{"compound": "uncovered (0001) face of ruthenium", "system": "band of the rock of CH3 bonded to N (mixed with the Hf-N stretch of N bonded to two C and Hf; skeletal bend at N bonded to two C and two Ru; the 4th highest in wavenumber of 4 such; 2 modes per cell) at the reacting site after the step Hf(NMe2)4 → Hf(NMe2)3* + NMe2*, 1.0 nm² per periodic cell", "method": "rev-vdW-DF2", "remark": "not checked against measurements; the product may have lower forms", "infrared intensity (per cell, field normal to the surface) [km/mol]": 5.0}
{"compound": "α-cristobalite SiO2(101) with 4.9 single silanols per nm²", "system": "band of the Si-O stretch of OH bonded to Si (mixed with the motion of the slab's own bonds; 2 modes per cell) at the reacting site before the step O-HfBr3* + H → O-HfBr2* + HBr (earlier: HfBr4 binds at O-H and loses Br as HBr), 1.6 nm² cell", "method": "GGA-PBEsol", "remark": "not checked against measurements", "infrared intensity (per cell, field normal to the surface) [km/mol]": 31}
{"compound": "(0001) face of beta-Si3N4 carrying 6.0 NH2 sites and 6.0 NH sites per nm²", "system": "band of the twist of CH2 bonded to C and Si (mixed with the rock of CH3 bonded to C; the higher in wavenumber of 2 such; one mode per cell) at the reacting site after the step N-H* + Si(nPr)Cl3 → N-Si(nPr)Cl2* + HCl, 1.5 nm² per periodic cell", "method": "GGA-PBEsol", "remark": "not checked against measurements; the product may have lower forms; rough, from few k-points", "infrared intensity (per cell, summed over both in-plane directions) [km/mol]": 9.7}
{"compound": "Si(100)-(2×1), with one H on each dimer atom", "system": "band of the umbrella of CH3 bonded to N (3 modes per cell) at the reacting site after the step Si-H* + Hf(NEtMe)4 → Si-Hf(NEtMe)3* + HNEtMe, 1.2 nm² cell", "method": "GGA-PBEsol", "remark": "not checked against measurements; the product may have lower forms", "infrared intensity (per cell, field normal to the surface) [km/mol]": 3.1}
{"compound": "amorphous InGaZnO4 slab bearing 6.9 OH per square nanometer of surface", "system": "band of the Ga-O stretch of OH bonded to Ga and In (one mode per cell) at the reacting site before the step O-GaMe2* + H2O → O-GaMe(OH)* + CH4 (earlier: GaMe3 binds at O-H and loses Me as CH4), 1.2 nm² per periodic cell", "method": "GGA-PBEsol", "remark": "not checked against measurements; one small patch, and a learned potential made the glass; noisy force constants; less sure, as it couples to atoms that were held; rough, from few k-points", "infrared intensity (per cell, summed over both in-plane directions) [km/mol]": 150}
{"compound": "hydroxylated alpha-Al2O3 (0001) carrying 15.3 × 10¹⁴ bridging OH/cm²", "system": "band of the bend of OH bonded to two Al and Hf (the higher in wavenumber of 2 such; one mode per cell) at the reacting site after the step O-H* + O-Hf(OH)3* → (O)2Hf(OH)2* + H2O (earlier: HfCl4 binds at O-H and loses Cl as HCl, then H2O replaces the grafted group's Cl with OH, releasing HCl (three times)), 1.4 nm² per periodic cell", "method": "GGA-PBEsol", "remark": "not checked against measurements; the product may have lower forms; rough, from few k-points", "infrared intensity (per cell, summed over both in-plane directions) [km/mol]": 94}
{"compound": "hydroxylated cubic bixbyite In2O3(111) at a bridging OH coverage of 3.4 per nm²", "system": "band of the symmetric Mo-O stretch of O bonded to In and Mo (one mode per cell) at the reacting site after the step O-H* + MoO2Cl2 → O-MoO2Cl* + HCl, 1.8 nm² per periodic cell", "method": "GGA-PBEsol", "remark": "not checked against measurements; noisy force constants; the product may have lower forms", "infrared intensity (per cell, field normal to the surface) [km/mol]": 82}
{"compound": "uncovered (110) face of molybdenum", "system": "band of the symmetric Mo-C stretch of CH3 bonded to three Mo (one mode per cell) at the reacting site after the step AlMe2(OiPr) → AlMe(OiPr)* + Me*, 1.1 nm² per periodic cell", "method": "rev-vdW-DF2", "remark": "not checked against measurements; the product may have lower forms", "infrared intensity (per cell, field normal to the surface) [km/mol]": 0.2}
{"compound": "uncovered (111) face of iridium", "system": "band of the antisymmetric deformation of CH3 bonded to N (the higher in wavenumber of 2 such; 2 modes per cell) at the reacting site after the step SiMe3* → SiMe2* + Me* (earlier: SiMe3(NMe2) dissociates at its bond to NMe2), 1.0 nm² per periodic cell", "method": "GGA-PBEsol", "remark": "not checked against measurements; the product may have lower forms", "infrared intensity (per cell, field normal to the surface) [km/mol]": 5.5}
{"compound": "zinc-blende ZnS(110), with one H2S for each top Zn, a third of them split into SH and H", "system": "band of the S-H stretch of weakly hydrogen-bonded SH2 bonded to Zn (the highest in wavenumber of 4 such; one mode per cell), 1.2 nm² cell", "method": "GGA-PBEsol", "remark": "not checked against measurements", "infrared intensity (per cell, field normal to the surface) [km/mol]": 20}